Computed values

zinc-blende AsGa, (As_{Ga}–Be_{Ga}) defect complex, charge 0, spin 1/2, about Cs symmetry, nucleus: As with 1 Be at 2.29 Å, 2 Ga at 2.47 Å and 1 As at 2.54 Å, 4.31 Å from the atom with the most spin / HSE (remark: the isotropic part lacks core polarization; in a test radical the isotropic part was over 25% off the all-electron value) / ⁷⁵As isotropic hyperfine coupling constant a_iso 95.8 MHz / ⁷⁵As dipolar hyperfine coupling A_dip (A∥ = A_iso + 2A_dip) 62.9 MHz